Calculated properties

Ti at an Al site of the [-111] Σ7 (321) symmetric tilt grain boundary in RuAl with the CsCl structure (replacing the most tightly squeezed aluminum atom, one solute atom for every 1.00 nm²) was studied in DFT-r2SCAN (remark: not checked against measurements), where its solute binding energy relative to a substitutional site in bulk RuAl, negative if bound equals 0.34 eV.